Computed values

With HSE06 on r2SCAN geometries, we obtain for an O atom (bonded to 1 In, 1 Ga and 1 Zn at 1.80 to 2.11 Å) in low-density amorphous InGaZnO4 (4.75 g/cm³) (sample 8, generated by quenching, no defect introduced) (remark: such values missed their lab check; a learned potential made the glass) a ¹⁷O QCC (C_Q) of 4.14 MHz.